K2Si3C (R32, #155), on the lattice of Ba2Si3C by PBE → density of states within about 0.4 eV of the Fermi level 0.573 states/eV per atom
Zr3AlC2 MAX phase (P63/mmc) by LDA (VWN) → density of states within about 0.4 eV of the Fermi level 0.314 states/eV per atom
LiMn4O8 (R-3m), -1% uniaxial strain along [0001] by PBEsol (remark: doubtful) → density of states within about 0.4 eV of the Fermi level 0.311 states/eV per atom, spin polarisation near the Fermi level -98.74 %
Cr2MoN3 (P-62m, #189), P-62m order with 42% unlike pairs by r²SCAN (remark: doubtful) → density of states within about 0.4 eV of the Fermi level 0.417 states/eV per atom, spin polarisation near the Fermi level 26.70 %, largest spin moment on one atom 2.655 μB
Mg10ZnPb (P-62m, #189), -0.75% biaxial strain in the (0001) plane by PBEsol → density of states within about 0.4 eV of the Fermi level 0.393 states/eV per atom, energy relative to the unstrained cell 0.376 meV/atom, mean in-plane stress, positive in tension -0.529 GPa
Co5Ni2SiGe3 (P-6m2, #187), at 12 GPa by WC → density of states within about 0.4 eV of the Fermi level 0.815 states/eV per atom, spin polarisation near the Fermi level -22.48 %, largest spin moment on one atom 0.754 μB
HfZr2TiSi4 (Pm), +1% uniaxial strain along [001] by PBE → density of states within about 0.4 eV of the Fermi level 0.356 states/eV per atom, energy relative to the unstrained cell 1.385 meV/atom, uniaxial stress, positive in tension 2.580 GPa
In3Ag5O4 (Cmmm, #65) by PBE → density of states within about 0.4 eV of the Fermi level 0.174 states/eV per atom
PbSiGe2 (Ima2, #46), C2 order by PBE → density of states within about 0.4 eV of the Fermi level 0.138 states/eV per atom
SnSe (Pnma), on the lattice of GeSe by rev-vdW-DF2 → density of states within about 0.4 eV of the Fermi level 0.086 states/eV per atom
LiPb (Fdd2, #43) by PBEsol → density of states within about 0.4 eV of the Fermi level 0.336 states/eV per atom
CSi3 (Pm) by PBEsol → density of states within about 0.4 eV of the Fermi level 0.188 states/eV per atom
InCuO (C2/c, #15), at 5 GPa by PBEsol (remark: doubtful: the average over energy may be far from the value at the Fermi level itself, and can even change the other way) → density of states within about 0.4 eV of the Fermi level 0.205 states/eV per atom
Sr2Cu3InO7 (Pmmm, #47), at 4 GPa by PBEsol → density of states within about 0.4 eV of the Fermi level 0.273 states/eV per atom
ZrMo3S8 (Pmm2, #25), -2.4% biaxial strain in the (010) plane by GFN1-xTB (tight binding) (remark: doubtful: it relaxed to a cell whose proportions differ from the given one's by over 8%) → density of states within about 0.4 eV of the Fermi level 0.308 states/eV per atom, energy relative to the unstrained cell 12.12 meV/atom, mean in-plane stress, positive in tension -4.508 GPa
Ba3Au2 (R-3), +2% biaxial strain in the (0001) plane, other dimensions held by PBEsol → density of states within about 0.4 eV of the Fermi level 0.852 states/eV per atom, mean in-plane stress, positive in tension 0.727 GPa